Computed values

Within learned potential, on a structure that it relaxed and DFT didn't, a (001)-oriented Rh₂ZnTe surface in #129 (slab: large) is found to have a H adsorption energy from a machine-learned potential (geometry optimized with that potential, not DFT) of -0.25 eV, a MLIP adsorption energy of OOH at the MLIP-relaxed geometry, without DFT relaxation of 4.99 eV and a machine-learning force field (MLFF) ΔE_ads(H) − ΔE_ads(OOH) after MLFF relaxation with no DFT refinement of -5.23 eV.
a (110)-oriented NiIn₄ surface in #64 (slab: large) was studied in learned potential, on a structure that it relaxed and DFT didn't, where its H adsorption energy from a machine-learned potential (geometry optimized with that potential, not DFT) equals 0.43 eV, its MLIP adsorption energy of CO at the MLIP-relaxed geometry, without DFT relaxation equals -0.09 eV and its machine-learning force field (MLFF) ΔE_ads(H) − ΔE_ads(CO) after MLFF relaxation with no DFT refinement equals 0.53 eV.
The (100) surface of Ta8W7Au6 in Fmmm was studied in learned potential, on a structure that it relaxed and DFT didn't, where its H adsorption energy from a machine-learned potential (geometry optimized with that potential, not DFT) equals -1.06 eV.
Within learned potential, on a structure that it relaxed and DFT didn't, a (111)-oriented NiGaSi surface in #216 is found to have a H adsorption energy from a machine-learned potential (geometry optimized with that potential, not DFT) of -0.31 eV, a MLIP adsorption energy of CO at the MLIP-relaxed geometry, without DFT relaxation of -0.90 eV and a machine-learning force field (MLFF) ΔE_ads(H) − ΔE_ads(CO) after MLFF relaxation with no DFT refinement of 0.59 eV.
a (202̄1)-oriented Ir₃Pd₁₃Sb₁₆ surface in #164 was studied in learned potential, on a structure that it relaxed and DFT didn't, where its H adsorption energy from a machine-learned potential (geometry optimized with that potential, not DFT) equals -0.28 eV.
a (111)-oriented Y₄Rh₃Pt₉ surface in #221 was studied in learned potential, on a structure that it relaxed and DFT didn't, where its H adsorption energy from a machine-learned potential (geometry optimized with that potential, not DFT) equals -0.80 eV.
Within learned potential, on a structure that it relaxed and DFT didn't, a (110)-oriented Ni₅Zn₂SiB₂ surface in #127 (slab: large) is found to have a H adsorption energy from a machine-learned potential (geometry optimized with that potential, not DFT) of -0.56 eV, a MLIP adsorption energy of OH at the MLIP-relaxed geometry, without DFT relaxation of -1.09 eV and a MLIP adsorption energy of CO at the MLIP-relaxed geometry, without DFT relaxation of -1.41 eV.
The (0001) surface of ZnNb4S8 in P63/mmc was studied in learned potential, on a structure that it relaxed and DFT didn't, where its H adsorption energy from a machine-learned potential (geometry optimized with that potential, not DFT) equals -0.29 eV, its MLIP adsorption energy of OH at the MLIP-relaxed geometry, without DFT relaxation equals -0.33 eV and its machine-learning force field (MLFF) ΔE_ads(H) − ΔE_ads(OH) after MLFF relaxation with no DFT refinement equals 0.04 eV.
The (20-21) surface of MnRhP in P-62m was studied in learned potential, on a structure that it relaxed and DFT didn't, where its H adsorption energy from a machine-learned potential (geometry optimized with that potential, not DFT) equals -0.44 eV, its S adsorption energy from a machine-learned potential (geometry optimized with that potential, not DFT) equals -1.55 eV and its E_ads(H) − E_ads(S) from an MLIP (MLIP-relaxed structure, no DFT relaxation) equals 1.11 eV.
Within learned potential, on a structure that it relaxed and DFT didn't, a (001)-oriented NaSr₃Fe₈As₈ surface in #12 (slab: large) is found to have a H adsorption energy from a machine-learned potential (geometry optimized with that potential, not DFT) of -0.36 eV, a MLIP adsorption energy of CO at the MLIP-relaxed geometry, without DFT relaxation of -0.56 eV and a machine-learning force field (MLFF) ΔE_ads(H) − ΔE_ads(CO) after MLFF relaxation with no DFT refinement of 0.19 eV.
a (112̄0)-oriented CoMn₃MoN₅ surface in #186 was studied in learned potential, on a structure that it relaxed and DFT didn't, where its H adsorption energy from a machine-learned potential (geometry optimized with that potential, not DFT) equals -0.95 eV.
a (112̄0)-oriented Mo₂Ni₃Si Laves phase surface (slab: large) was studied in learned potential, on a structure that it relaxed and DFT didn't, where its H adsorption energy from a machine-learned potential (geometry optimized with that potential, not DFT) equals -0.82 eV, its N adsorption energy from a machine-learned potential (geometry optimized with that potential, not DFT) equals -1.59 eV and its E_ads(H) − E_ads(N) from an MLIP (MLIP-relaxed structure, no DFT relaxation) equals 0.77 eV.